{"formula": "gas-phase reaction In(nPr)3 → In(nPr)2 + nPr", "xc": "ωB97M(2)//PBE0-D3(BJ)", "remark": "not checked against measurements", "bond dissociation enthalpy at 298 K [kJ/mol]": 254.4}
{"formula": "α-cristobalite SiO2(101) with 4.9 single Si-OH groups per nm²", "case": "reaction O-Mo(NMe2)3* + H2O → O-Mo(NMe2)2(OH)* + HNMe2 (co-reactant's ligand exchange; following O-H* + Mo(NMe2)4 → O-Mo(NMe2)3* + HNMe2; the grafted Mo is bonded to one O of the surface), lateral cell area of 1.63 nm²", "xc": "HSE06-D3(BJ)//r2SCAN+rVV10", "remark": "r2SCAN+rVV10 missed its lab check on barriers; a lower path may exist", "activation barrier (from the adsorbed state) [eV]": 0.35, "transition-state energy (relative to the separated reactants) [eV]": -0.27}
{"formula": "monoclinic HfO2", "sg": "No. 14", "case": "O-Zr pair (O_i–Zr_Hf), charge -2, atom: Zr with 8 O at 2.08 to 2.52 Å, part of the defect", "xc": "r2SCAN ΔSCF", "remark": "such values missed their lab check, which had only other elements", "initial-state part of the Zr 3d shift (relative to Zr on Hf's site at charge 0) [eV]": -0.36}
{"formula": "gaseous IrCl(CO)", "case": "name: carbonylchloroiridium", "xc": "ωB97M-V//ωB97X-D3(BJ)", "change in the cation's energy on relaxing from the neutral's geometry [eV]": -0.79, "change in the anion's energy on relaxing from the neutral's geometry [eV]": -0.13}
{"formula": "CH3O adsorbed on Si-terminated tetragonal MoSi2(112)", "case": "lateral cell area: 1.24 nm²", "xc": "RPBE//rev-vdW-DF2", "remark": "not checked against measurements; the surface itself rearranges; may be far too high, as forms that rebuild the surface were set aside", "mean formation energy per adsorbate (10.5 per nm², against CH4(g), H2O(g) and H2(g)) [eV]": 1.23, "mean formation energy per adsorbate (11.3 per nm², against CH4(g), H2O(g) and H2(g)) [eV]": 1.42, "mean formation energy per adsorbate (12.9 per nm², against CH4(g), H2O(g) and H2(g)) [eV]": 2.00}
{"formula": "Ti(OiPr)4 adsorbed on 4H-SiC(0001), with one OH on each top Si atom", "case": "coverage 0.56 per nm², intact", "xc": "HSE06-D3//r2SCAN+rVV10", "remark": "not checked against measurements; an idealized termination", "adsorption energy (negative if bound) [eV]": -1.17}
{"formula": "gas-phase dissociative electron attachment e⁻ + Zr(OtBu) → Zr + OtBu⁻", "xc": "r2SCAN-D4//ωB97X-D3(BJ)", "remark": "not checked against measurements; an atom's spin-orbit lowering may be too small", "thermochemical threshold energy at 0 K [eV]": 3.14}
{"formula": "gas-phase dissociative ionization e⁻ + nacnac → CH3NC(CH3)CHCCH3⁺ (rearranged) + NMe + 2 e⁻", "case": "parent molecule: the neutral radical of the N,N'-dimethyl-2,4-pentanediiminato ligand", "xc": "r2SCAN-D4//ωB97X-D3(BJ)", "remark": "not checked against measurements", "thermochemical threshold energy at 0 K [eV]": 9.12}
{"formula": "aqueous cleavage of the Si-N bond of Si(NH2)3-N(SiH3)2 (a cluster model of silicon nitride) by water (helped by NH4⁺)", "case": "microsolvated by 3 extra waters, 1 mol/L etchant, associative route", "xc": "ωB97M-V/SMD//B3LYP-D4", "remark": "this method missed its lab check; probably overstates the barrier, as another protonated group would leave first; another path, with a much lower barrier, may be taken instead; ωB97M-V's Si-N barriers are far below those from measured etch rates", "Gibbs energy barrier at 25 °C (largest rise from the reactants or any minimum reached first) [kJ/mol]": 81.2, "log10 of the Eyring rate per bond in s⁻¹ (25 °C, 1 mol/L of etchant)": -1.4}
{"formula": "bond-cleaving attack of HF, accompanied by HCl, on the Si–N bond of the Si3N4 cluster model Si(OH)3-N(SiH3)2 in water", "case": "explicit solvation by 3 extra waters, 1 molar etchant in preassociated form, associative channel", "xc": "ωB97M-V/SMD//B3LYP-D4", "remark": "this method missed its lab check; the change with temperature is unreliable; ωB97M-V's Si-N barriers are far below those from measured etch rates", "Gibbs energy barrier at 80 °C (largest rise from the reactants or any minimum reached first) [kJ/mol]": 61.0, "log10 of the Eyring rate per bond in s⁻¹ (80 °C, 1 mol/L of preassociated etchant)": 3.8}
{"formula": "YRhB4", "sg": "No. 55", "case": "crystal structure from r2SCAN, cell edges c, a, b in order of increasing length", "xc": "r2SCAN + SOC", "product ρλ of resistivity and mean free path (constant mean free path, along a) [×10⁻¹⁶ Ω m²]": 23.9, "product ρλ of resistivity and mean free path (constant mean free path, along b) [×10⁻¹⁶ Ω m²]": 20.7, "product ρλ of resistivity and mean free path (constant mean free path, along c) [×10⁻¹⁶ Ω m²]": 36.7, "product ρλ of resistivity and mean free path (constant mean free path, from the conductivity's mean over directions) [×10⁻¹⁶ Ω m²]": 25.6}
{"formula": "process FeH(CO)4(g) + e⁻ → Fe(CO)4(g) + H⁺(g) + 2e⁻", "xc": "r2SCAN-D4//ωB97X-D3(BJ)", "remark": "not checked against measurements; a ground state's spin is unsure", "thermochemical threshold energy at 0 K [eV]": 16.20}
{"formula": "rutile-structured TiO2", "case": "(001) film, in-plane lattice parameters shifted 25% of the way to those of WO2, space group I-4, axes a ≤ b as in the ideal rutile cell", "xc": "r2SCAN+rVV10", "remark": "not checked against measurements; its symmetry isn't settled; from finite fields, so perhaps 2-3% low", "optical permittivity along a": 6.06, "optical permittivity along b": 6.06, "optical permittivity along c": 7.55}
{"formula": "PtTe", "sg": "No. 166", "case": "crystal structure from r2SCAN", "xc": "PBEsol + Boltzmann transport with a constant relaxation time", "remark": "the same calculation in r2SCAN missed its lab check on Hall coefficients for a constant mean free path; without dispersion, so weakly bound layers or chains may lie too far apart", "ordinary weak-field Hall coefficient at 295 K (negative if electron-like) (field along a) [×10⁻¹⁰ m³/C]": 1.66, "ordinary weak-field Hall coefficient at 295 K (negative if electron-like) (field along c) [×10⁻¹⁰ m³/C]": 2.04, "ordinary weak-field Hall coefficient at 295 K (negative if electron-like) (averaged over directions) [×10⁻¹⁰ m³/C]": 1.79}
{"formula": "aqueous Si(OH)2F-F + H2O reaction (Si-F cleavage)", "case": "3 additional explicit water molecules, pure water, associative mechanism", "xc": "LC-ωPBE-D3(BJ)/SMD//B3LYP-D4", "remark": "this method missed its lab check; the change with temperature is unreliable", "log10 of the Eyring rate per bond in s⁻¹ (80 °C, in pure water)": 5.0, "log10 of the Eyring rate per bond in s⁻¹ (160 °C, in pure water)": 4.8}
{"formula": "HF + Si(OH)2(OSiH3)2 → SiH3(OH) + SiF(OH)2(OSiH3) (in water)", "case": "in pure water, 1 M undissociated molecules, continuum solvation only", "xc": "DLPNO-CCSD(T)/CBS//B3LYP-D4 plus ωB97M-V/SMD solvation", "remark": "checked against only a few measurements; the continuum hydrates HF too weakly", "Gibbs energy of reaction at 25 °C [kJ/mol]": -25.6}
{"formula": "clean GaN(10-10)", "case": "etch step *NH + HF(g) → F (on 1 Ga) + *NH-H (HF splitting its H-F bond; once the site has reacted with 1 HF), 0.99 nm² slab model", "xc": "r2SCAN+rVV10", "N-H distance at the transition state (a bond that the reaction forms) [Å]": 1.38, "F-H distance at the transition state (a bond that the reaction breaks) [Å]": 1.10, "lower bound on the transition state's imaginary frequency [cm-1]": 398}
{"formula": "bare (0001)-oriented α-Al2O3 substrate", "case": "ordered monolayer of the thiol C11H22S (R-SH → RS* + H*, R = undec-10-enyl, H* on a surface anion), 3.41 molecules/nm², 2 per cell", "xc": "BEEF-vdW on rev-vdW-DF2 geometries", "remark": "this kind of calculation missed its lab check; such changes were mostly too negative", "change in work function on coating (the step in the vacuum level, with no band bending) [eV]": 1.40}
{"formula": "gaseous Te(NHMe)2", "case": "name: bis(methylamido)tellurium", "xc": "B2GP-PLYP-D3(BJ)//ωB97X-D3(BJ)", "remark": "not checked against measurements", "vertical ionization energy [eV]": 8.02, "adiabatic ionization energy [eV]": 7.33, "adiabatic electron affinity [eV]": 0.22, "anion vertical detachment energy [eV]": 1.39}
{"formula": "gaseous Ta(CF3)Cl4", "case": "name: tetrachloro(trifluoromethyl)tantalum", "xc": "binary-encounter-Bethe (BEB) theory on Hartree-Fock orbitals with an ωB97M-V threshold", "remark": "not checked against measurements; Hartree-Fock's electronic state may differ from DFT's", "electron-impact ionization rate coefficient (Maxwellian electrons, kT = 2 eV) [m³/s]": 1.5e-16, "electron-impact ionization rate coefficient (Maxwellian electrons, kT = 3 eV) [m³/s]": 1.8e-15, "electron-impact ionization rate coefficient (Maxwellian electrons, kT = 5 eV) [m³/s]": 1.6e-14, "electron-impact ionization rate coefficient (Maxwellian electrons, kT = 10 eV) [m³/s]": 1e-13}
{"formula": "F atom loss from gas-phase MgFCl⁻ to give MgCl⁻", "xc": "ωB97M-V//ωB97X-D3(BJ)", "remark": "not checked against measurements", "dissociation energy at 0 K [eV]": 5.16}
{"formula": "P on B's site in free-standing monolayer h-BN", "xc": "r2SCAN+rVV10", "remark": "depends on the cell's size; a lower bound, as the guest's own compounds aren't counted; not checked against measurements", "formation energy when neutral (B-rich, with P from black P) [eV]": 3.01, "formation energy when neutral (N-rich, with P from black P) [eV]": 0.33}
{"formula": "atomic S adsorbed on TiN(111), with a full layer of NH in the places of the next N", "case": "areal density of adsorbates: 1.08 nm⁻²", "xc": "r2SCAN+rVV10", "remark": "an idealized termination; a bond of the surface opens", "net Bader charge on the adsorbate [e]": -0.97, "work function change on adsorption [eV]": 2.00, "magnitude of the adsorbate's Hirshfeld spin moment [μB]": 0.00}
{"formula": "isolated Ru adatom on two pseudomorphic Au layers grown on Ru(0001)", "xc": "transition-state theory on RPBE with r2SCAN+rVV10's prefactor", "remark": "not checked against measurements; the adatom is metastable, as it's lower once it enters or rearranges the surface; the added element's arrangement is assumed", "rate per path of hopping in the easiest direction (25 °C) [s⁻¹]": 0.36, "rate per path of hopping in the easiest direction (100 °C) [s⁻¹]": 130, "rate per path of hopping in the easiest direction (250 °C) [s⁻¹]": 110000, "rate per path of hopping in the easiest direction (400 °C) [s⁻¹]": 4.8e+06}
{"formula": "monoclinic HfO2, space group P21/c, doped with cobalt (6.25% of cation sites) and containing 3.12% compensating oxygen vacancies", "case": "fully relaxed, single Hf30Co2O62 SQS", "xc": "HSE06", "remark": "not checked against measurements", "shortest edge of the pseudocubic cell [Å]": 5.134, "middle edge of the pseudocubic cell [Å]": 5.161, "longest edge of the pseudocubic cell [Å]": 5.298}
{"formula": "gaseous CoCl2(OH)", "case": "name: dichloro(hydroxo)cobalt", "xc": "ωB97X-D3(BJ)", "Co-Cl distance (center to ligand) [Å]": 2.099, "Co-O distance [Å]": 1.741, "Cl-Co-Cl angle [degrees]": 120, "smallest Cl-Co-O angle [degrees]": 119, "largest Cl-Co-O angle [degrees]": 120}
{"formula": "bare Cu(111)", "case": "reaction MoCl5 → MoCl4* + Cl* (dissociative adsorption), 0.88 nm² cell", "xc": "rev-vdW-DF2//r2SCAN+rVV10", "remark": "not checked against measurements", "adsorption energy before reaction (negative if bound) [eV]": -2.62, "reaction energy (from the separated reactants to the product) [eV]": -2.80, "reaction energy (from the separated reactants to the product, at the best site found) [eV]": -2.87}
{"formula": "H* + TiHCl3* → H2* + TiCl3* on Al-terminated Al3Ti(110)", "xc": "harmonic transition-state theory on r2SCAN+rVV10//rev-vdW-DF2", "remark": "the same calculation in rev-vdW-DF2 missed its lab check on barriers; may include the slab's own magnetism; the saddle is only one stage's, and another may be higher; DFT didn't follow the whole path", "log10 of the backward rate constant in s⁻¹ (300 °C, per site at unit coverages)": 6.5}
{"formula": "Mo interstitial in a-Si2N2O", "case": "in charge state +3, EF = (E_VBM + E_CBM)/2, averaged over the most favourable site per cell", "xc": "r2SCAN+rVV10 on r2SCAN geometries", "remark": "not checked against measurements; a learned potential made the glass; the guest binds to a flaw of the glass in some cells", "solution energy (against bulk Mo) [eV]": 6.32, "solution energy (against a free Mo atom) [eV]": 0.33}
{"formula": "Ru impurity at the bcc Mo Σ9 (114)[1-10] symmetric tilt GB", "case": "replacing Mo, 2.37 solute atoms per nm²", "xc": "LAK + Landauer transport", "remark": "the same calculation in r2SCAN missed its lab check on pure metals' clean boundaries; may not be converged", "specific resistance added to the clean boundary's [fΩ m²]": 0.006, "specific resistance [fΩ m²]": 0.965, "mean electron reflection probability [%]": 53.3, "Landauer conductance per area [×10¹⁵ S/m²]": 0.5526}
{"formula": "MgO", "sg": "Fm-3m", "case": "interstitial B", "xc": "DD-RSH-CAM", "remark": "a lower state may be missing; this method missed its lab check", "highest stable charge [e]": 3}
{"formula": "capture of a free electron by vapor-phase Al(NCO)2 with dissociation to Al(NCO)⁻ + NCO", "xc": "r2SCAN-D4//ωB97X-D3(BJ)", "remark": "not checked against measurements", "thermochemical threshold energy at 0 K [eV]": 3.05}